* amorphous InGaZnO4 (a-InGaZnO4), O atom (bonded to 1 In and 3 Ga; 3.05 Å from the defect) at an O vacancy holding one H (charge -1; as H on metal; the missing O was bonded to 2 Ga and 1 Zn; nearest metals Zn at 1.6 Å, Ga at 1.8 Å, Ga at 1.9 Å, Zn at 3.2 Å and In at 3.3 Å): HSE06 on r²SCAN geometries (remark: such values missed their lab check; a learned potential made the glass; it may ionize in a larger cell; metals trap two of the electrons, and in HSE06 such forms are almost never as stable as charge +1) ¹⁷O quadrupolar coupling constant C_Q 3.22 MHz